monoclinic Cl5 H1 Pu1 (#15)
functional: r²SCAN+rVV10
volume per atom: 25.6 Å^3/atom

monoclinic K2 S6 Sc2 U1 (#12)
functional: r²SCAN+rVV10
volume per atom: 25.8 Å^3/atom

cubic Au1 C1 Ti3 (#221)
functional: r²SCAN
volume per atom: 14.4 Å^3/atom

Sc4AsSe3 (I4/mmm)
functional: r²SCAN
volume per atom: 20.4 Å^3/atom